Relaxed structures from a DFT study of the gas-phase ligand exchange HfI4 + SiH(CH3)3 → HfHI3 + SiI(CH3)3

They can include metastable forms and fragments. Learned potentials proposed many of the starting structures.

The reactants' complex (3 C, 10 H, 1 Hf, 4 I and 1 Si atoms, singlet), relaxed in ωB97X-D3(BJ):
19
pbc="F F F"
Hf 1.938 0.671 1.968
I 0.316 -0.928 3.36
I 0.967 3.073 1.321
I 3.744 1.313 3.803
I 3.453 -0.519 0.119
C -2.101 0.435 0.2
H -2.925 0.222 -0.5
H -2.068 1.521 0.374
H -2.324 -0.062 1.156
Si -0.489 -0.171 -0.498
H 0.541 0.17 0.538
C -0.402 -2.019 -0.664
H -0.632 -2.509 0.294
H -1.128 -2.373 -1.414
H 0.603 -2.336 -0.983
C 0.045 0.736 -2.028
H -0.656 0.539 -2.855
H 1.049 0.414 -2.344
H 0.071 1.822 -1.85
